HgZnBa3P4 [Cm] / PBEsol / ρ 5.722 g/cm³ / mean distance to the closest neighbouring atom 2.692 Å / a-axis lattice constant 16.50 Å / unit-cell edge length b 4.397 Å / lattice parameter c 6.964 Å / angle β between the conventional lattice vectors a and c 112.9 degrees
MgCaF4 [I41md] / HSE06 / ρ 2.891 g/cm³ / mean distance to the closest neighbouring atom 2.028 Å / a-axis lattice constant 6.970 Å / lattice parameter c 6.639 Å / average distance d_avg from Mg to the 6 nearest atoms 2.042 Å / average distance d_avg from Ca to the 6 nearest atoms 2.239 Å
strontium metaniobate (SrNb2O6) [P-31m] / HSE06 / ρ 4.740 g/cm³ / mean distance to the closest neighbouring atom 2.042 Å / a-axis lattice constant 5.292 Å / lattice parameter c 5.337 Å / average distance d_avg from Nb to the 6 nearest atoms 1.976 Å [lab value: SrNb2O6 (monoclinic, P21/c): density = 5.11 g/cm³ (298 K)]
SnHgPb2Se4 [P2/m] / r²SCAN / ρ 7.956 g/cm³ / mean distance to the closest neighbouring atom 2.978 Å / a-axis lattice constant 7.381 Å / unit-cell edge length b 4.263 Å / lattice parameter c 7.408 Å / angle β between the conventional lattice vectors a and c 110.0 degrees
Mg8Hg4TeS7Se4 [P3m1] / PBEsol / ρ 4.543 g/cm³ / mean distance to the closest neighbouring atom 2.509 Å / a-axis lattice constant 8.328 Å / lattice parameter c 10.13 Å / average distance d_avg from S to the 4 nearest atoms 2.487 Å / average distance d_avg from Te to the 4 nearest atoms 2.740 Å
AgPdAu2Sn16 [P2] / r²SCAN / ρ 8.245 g/cm³ / mean distance to the closest neighbouring atom 2.854 Å / a-axis lattice constant 6.567 Å / unit-cell edge length b 13.11 Å / lattice parameter c 6.721 Å / angle β between the conventional lattice vectors a and c 119.2 degrees
BaSr5Pd4Cd4 [C2] / r²SCAN / ρ 5.797 g/cm³ / mean distance to the closest neighbouring atom 2.995 Å / a-axis lattice constant 6.344 Å / unit-cell edge length b 20.64 Å / lattice parameter c 6.347 Å / angle β between the conventional lattice vectors a and c 90.54 degrees
CuRb4CsSb2 [R-3m] / HSE06 / ρ 3.915 g/cm³ / mean distance to the closest neighbouring atom 3.289 Å / a-axis lattice constant 6.259 Å / lattice parameter c 29.32 Å / average distance d_avg from Cs to the 8 nearest atoms 3.936 Å / average distance d_avg from Rb to the 8 nearest atoms 3.880 Å